Crystal  System  Functional  Rhodium-carbon distance in the activated complex (bond being broken) [Å]  Imaginary frequency of the transition state (magnitude, rigid slab) [cm^-1]  Total net Bader charge of the adsorbed species in the TS geometry [e]  Zero-point energy correction to the forward activation energy [eV]
reaction Rh(hfac)(CO)2* → Rh(hfac)(CO)* + CO* on Rh(211) precovered with 11.2 B per nm²  1.78 nm² cell, hfac: hexafluoroacetylacetonate  rev-vdW-DF2  2.69  118  -0.86  -0.01